At the r2SCAN + a Boltzmann size-effect model level, Mg (I4/mmm) (averaged over orientations, single crystal with fully diffuse surfaces) (remark: not checked against measurements; in this method it relaxed into a higher symmetry; the lattice has imaginary phonons at 295 K in one or more functionals) shows a resistivity of a 5 nm wide square wire at 295 K of 19.1 uOhm cm, a resistivity of a 10 nm wide square wire at 295 K of 11.3 uOhm cm, a resistivity of a 20 nm wide square wire at 295 K of 7.25 uOhm cm and a resistivity of a 50 nm wide square wire at 295 K of 4.79 uOhm cm. According to r2SCAN-D4//PBE0-D3(BJ), the gas-phase reaction Sb(OiPr)3 + NH3 → Sb(NH2)(OiPr)2 + iPrOH (remark: not checked against measurements; the barrier from the reactants' complex may be much higher) has an enthalpy of activation at 298 K (one step, relative to separated reactants) of 44.2 kJ/mol. According to DFT-r2SCAN, a complex of a carbon substitutional on oxygen and a tungsten substitutional on indium in c-indium oxide (charge +1, C1 symmetry, local vibrational mode: the highest of 2, mainly a stretch of W-C) (remark: its lab check passed, but had no case like this) has a harmonic wavenumber ν̃ of 1001 1/cm and a harmonic frequency with ¹³C substituted for ¹²C at the defect C atom of 965 1/cm. According to ωB97X-D3(BJ), gaseous SiF2Cl (name: chlorodifluorosilyl radical) has a ZPE correction of 0.199 eV. At the RPBE on rescaled r2SCAN geometries level, H trapped at a vacancy in W (Pm-3n) (the lowest of the inequivalent W sites, H next to 4 W, including the vacancy's formation, H taken from H2 gas) (remark: not checked against measurements) shows a dissolution energy neglecting zero-point vibrations of 3.31 eV and a heat of solution with the ZPE correction calculated in r2SCAN of 3.32 eV. At the DD-PBE0 on HSE06 geometries level, a complex of a carbon substitutional on oxygen and the hydrogen interstitial in beta-gallium oxide (charge 0, spin 1/2, on the O site with 3 Ga at a mean 1.91 Å, about Cs symmetry, nucleus: Ga with 3 O at 1.84 to 1.88 Å and 1 C at 1.91 Å, 1.91 Å from the atom with the most spin) (remark: this charge is never the stable one) shows a ⁶⁹Ga quadrupole coupling constant of -37.7 MHz and a ∫(ρ↑ − ρ↓) dV over the atom's Voronoi cell of 0.003 electrons. According to LC-ωPBE-D3(BJ)/SMD//B3LYP-D4, Si-N bond breaking by H2O (aqueous, Si3N4 cluster model Si(NH₂)(OH)₂-NHSiH₃) (in neat water with 3 additional explicit waters, associative route) (remark: this method missed its lab check) has a free energy of the product complex with respect to the isolated reactants at 25 °C of -33.3 kJ/mol. At the rev-vdW-DF2 level, cyclo-CCCH₂CCHCHCHCH/IrAl(110) (Al/Ir termination) shows a net Bader charge of the adsorbate of -1.04 e, a change in work function due to adsorption of one adsorbate per 1.02 nm² of -0.94 eV and a highest harmonic vibrational frequency of the adsorbate of 3055 1/cm.